Computed values

According to r²SCAN+rVV10, SnZnRb2Te4 in C2/c has a ρ of 4.67 g cm⁻³, an energy relative to the most stable decomposition products of 22 meV per atom and an atomization energy per atom of 2.86 eV atom⁻¹.